Calculated properties

TiZrCN [P4mm] was studied in DFT-LDA, where its calculated band gap equals 0.00 eV. AlSCl [R3m] (-0.8% uniaxial strain along [11-20]) was studied in HSE06+D3, where its volume equals 23.7 Å³ per atom. FeBr4 [I-42m] was studied in PBEsol+SOC, where its magnetic moment equals 0.80 μB per atom. CsNiBr3 [P63/mmc] was studied in HSE06 hybrid DFT, where its calculated band gap equals 3.36 eV. KLa₂MnO₅ [Immm, #71] (↑↑ spin arrangement) was studied in r2SCAN meta-GGA, where its magnetic moment equals 0.44 μB per atom. Pd₅Ni₄ [Immm, #71] (uniaxial strain ε = +1% along [100]) was studied in r2SCAN meta-GGA, where its density of states within about 0.2 eV of the Fermi level equals 0.911 states/eV per atom, its spin polarisation near the Fermi level equals -70.57 %, its largest spin moment on one atom equals 1.014 μB, its energy relative to the unstrained cell equals 0.485 meV/atom and its uniaxial stress, positive in tension equals 1.420 GPa. Pd₄Ag [R-3m, #166] (uniaxial strain ε = -2% along [11-20]) was studied in DFT (PBEsol), where its volume equals 14.8 Å³ per atom. PbZn5S4Te2 [R3] was studied in evGW0@r²SCAN, where its calculated band gap equals 3.10 eV.